DFT results

According to r2SCAN+U, the delafossite CuFeO₂ (011̄5) surface (R3̄m) (top layer a half-occupied layer of Cu, then O) has a surface energy of 1.2 J/m2.
At the r2SCAN level, the O(N)–O(N) pair in sinoite (Si₂N₂O) (remark: the host may rearrange around O_N–O_N(0); the host may rearrange around O_N–O_N(-1)) shows a transition level above valence band (0/-1) of 4.46 eV.
At the HSE06 level, Br on S's site in In6S7 (P21/m) (site 2e at 0.56 0.25 0.59) shows a transition level above valence band (+1/0) of 0.81 eV and a transition level below conduction band (+1/0) of 0.00 eV.
At the r2SCAN+rVV10 with HSE06 band edges level, a Cd(S) center in wurtzite CdS (in the growth that favours it most) shows a formation energy with Fermi level in mid gap of 1.51 eV.